Calculated properties

Within PET-OMat-S (machine-learned potential), the (100) VPt₂Pd₆ surface (Fmmm) (5.8 Å thick film) is found to have a surface energy of 1.74 J m⁻². Within HSE06 hybrid DFT, a neutral Nb antisite on the vanadium site (Nb_V) (next to 3 C and 3 N) in Nb₃V₂CN₄ (P3m1) (40-atom simulation cell, with respect to the elemental phases) (remark: doubtful: it includes the strain energy of another functional's geometry) is found to have a defect formation energy of -0.26 eV.